triclinic Ge2PbSiN4O2 (P1)
functional: HSE06
calculated band-gap energy: 2.91 eV

orthorhombic Cd2Be2Se3Te (Pmm2)
functional: PBE0@PBE
calculated band-gap energy: 2.32 eV